DFT results

trigonal CrTiSr2Te6 (space group P-3m1, #164); GGA-PBEsol; volume: 29 Å³/atom
Al2CoCu (space group P4/mmm), +1.6% uniaxial strain along [110]; MACE-MPA-0 (machine-learned potential); energy relative to the unstrained cell: 1.797 meV/atom; uniaxial stress, positive in tension: 2.927 GPa